Simulation summary

| crystal | symmetry | system | method | result |
|---|---|---|---|---|
| MnCu2GeS2Te2 | C2 | - | hybrid DFT (HSE06) | magnetization M 0.62 μB per atom |
| Np2Te5 | P42/nmc | - | hybrid DFT (HSE06) | magnetization M 1.00 μB per atom |
| Rh3Ag2Co2 | Cm | - | DFT-PBEsol | N(E) within ~0.2 eV of EF 1.173 states/eV per atom; spin polarization P close to the Fermi level -22.54 %; maximum spin magnetic moment on a single atom 1.840 Bohr magnetons |
| ZnCu2GeSTe3 | Amm2 | at 1.5 GPa | DFT-PBEsol | N(E) within ~0.4 eV of EF 0.325 states/eV per atom |
| SrCaP4 | C2 | - | DFT-PBEsol | computed E_gap 0.00 eV |
| SnCo2Fe2 | R-3m | - | DFT (LDA) | volume 12.0 Å^3/atom |
| W2B | I4/mcm | - | HISS+SOC | N(E) within ~0.2 eV of EF 0.377 states/eV per atom |
| BaMnAlIn2 | P4/mmm | - | PET-OMat-S (machine-learned potential) | Hill shear modulus 35.51 GPa; E_VRH 85.56 GPa; elastic stiffness coefficient c11 146.1 GPa; elastic stiffness coefficient c12 -3.46 GPa; elastic stiffness coefficient c13 2.66 GPa; elastic stiffness coefficient c33 138.6 GPa |